DFT results

| crystal | space group | system | measured | functional | remark | result |
|---|---|---|---|---|---|---|
| Bi₂MgF₁₂ | #2 | Cl atom occupying a F lattice site (site 4 of 6), 1 in 24 | - | r2SCAN+D3(BJ) | - | calculated widest DOS gap near the Fermi level EF 5.543 eV; calculated energy gap between occupied and unoccupied states 2.125 eV |
| ordered Ba₀.₂₅Sr₀.₇₅S(110) surface | #123 | 15.2 Å film | - | GGA-PBEsol | - | CBM depth below vacuum 2.24 eV |
| Ni₄Pt₃PdFe₆ | #1 | - | - | EAM (force field) | - | polycrystalline shear wave velocity 1.871 km/s; ΘD (elastic) 275.3 K |
| NiNbGe(100) surface | #62 | 9.4 Å film | - | GGA-PBEsol | - | specific surface energy 2.84 J/m^2 |
| SnCaRb₂ | #63 | - | - | r²SCAN | - | formation energy -0.16 eV atom⁻¹ |
| B3Si | C2/m | Zn substituting for B (site 4 of 4), 1 in 48 | - | r²SCAN | - | net magnetic moment of the simulation cell (spin only) 1 μ_B; highest spin magnetic moment among all atomic sites 0.167 μ_B |
| Zn₅CdSSe₅ | #8 | neutral missing Zn atom (site 5 of 5), 36-atom cell, from the pure elements | - | SevenNet-0 (machine-learned potential) | - | ΔEf 2.43 eV |
| SnHfS₄ | - | ultrathin sheet | - | HSE | - | CBM depth below vacuum 5.46 eV |
| In₇Ir₃ | #229 | neutral Ir-on-In antisite defect (7-fold site), 40-atom cell | - | PBEsol+SOC | doubtful | net magnetic moment of the simulation cell (spin only) 0.299 μ_B; highest spin magnetic moment among all atomic sites 0.055 μ_B; magnitude of the largest atomic orbital magnetic moment 0.009 μ_B |
| ordered Cd₀.₄Hg₀.₆Te(100) surface | #44 | 4.6 Å film | - | BEEF-vdW | doubtful: it includes the strain energy of another functional's geometry | specific surface energy 0.15 J/m^2 |
| NiHfSc(001) surface | #62 | 3.8 Å film | - | GGA-PBEsol | - | workfunction 3.01 eV |
| CoPS | #31 | - | CoPS (pyrite-type derivative, tetragonal): band gap = 0.4 eV (298 K) | HISS | - | calculated band gap 1.62 eV |
| CuZr₂Hf | #123 | neutral Zr interstitial, 32-atom cell, from the pure elements | - | HSE | doubtful: it includes the strain energy of another functional's geometry | ΔEf 4.21 eV |
| Al₃N₂P | #119 | neutral missing P atom, 54-atom cell, from the pure elements | - | GGA-PBEsol | - | ΔEf 0.83 eV |
| Zn₂CdSTeSe | #8 | - | - | r²SCAN | - | me* 0.13 m0 |
| Mo₅W₂Nb₅ | #12 | vanadium atom occupying a Nb lattice site (next to 6 Mo, 6 Nb and 2 W), 1 in 15 | - | HSE | - | substitution energy 0.12 eV |
| Nb₂ZrCN₂ | #164 | Hf atom occupying a Zr lattice site, 1 in 4 | - | GGA-PBEsol | - | substitution energy 0.06 eV |
| Ta2Mo | P4/nmm | - | - | GGA-PBEsol | - | formation energy -0.08 eV atom⁻¹ |
| Al₃Fe₅B₂ | #127 | neutral missing Al atom (15-fold site), 40-atom cell, from the pure elements | - | MS-PBEl | doubtful: it includes the strain energy of another functional's geometry | ΔEf 2.71 eV |
| BiAgSBr₂ | #63 | P atom occupying a S lattice site, 1 in 6 | - | HSE06+D3(BJ) | - | calculated widest DOS gap near the Fermi level EF 0.907 eV; calculated energy gap between occupied and unoccupied states 0.000 eV |
| Ag₄Au₃Mg₂(001) surface | #12 | 8.1 Å film | - | HSE | - | workfunction 4.56 eV |
| Ca2MnGaO5 | Cm | N substituting for O (next to 1 Ga), 1 in 20 | - | r2SCAN+rVV10 | doubtful: it includes the strain energy of another functional's geometry | substitution energy 3.85 eV |
| Au₄LaBa | #191 | - | - | r2SCAN+SOC | - | density of states within about 0.2 eV of the Fermi energy 0.576 states/eV per atom |
| GeSi₂ | #10 | Sn atom occupying a Si lattice site (next to 2 Ge and 2 Si), 1 in 16 | - | AK13 | - | calculated widest DOS gap near the Fermi level EF 1.293 eV; calculated energy gap between occupied and unoccupied states 1.293 eV |